calcium copper oxide CaCuO2 (Cmmm), uniaxial [001] strain of +1.5%, laterally clamped by DFT (r2SCAN) -> average DOS within approximately ±0.2 eV of the Fermi level 0.272 states/eV per atom, E_strained − E_unstrained 1.591 meV atom⁻¹, uniaxial tensile stress (negative in compression) 2.886 GPa
barium cobalt oxide BaCoO2 (Cmme) by DFT (PBEsol) -> lattice parameter along the a axis 5.431 Å, b 5.444 Å, length of lattice vector c 7.658 Å, ρ 6.696 g/cc, average nearest-neighbour interatomic distance 2.147 Å, distance from barium to the closest atom in its first coordination shell 2.630 Å
intermetallic Ba2Pt3CuSn4 (P-4m2), P = 1.5 GPa by DFT (PBEsol) -> average DOS within approximately ±0.2 eV of the Fermi level 0.500 states/eV per atom
Co2NiIn3 (P4/mmm) by PET-OMat-S (machine-learned potential) -> G_VRH 38.47 GPa, polycrystalline Young's modulus (Hill) 103.9 GPa, C11 138.4 GPa, C12 99.22 GPa, C13 106.4 GPa, C33 138.5 GPa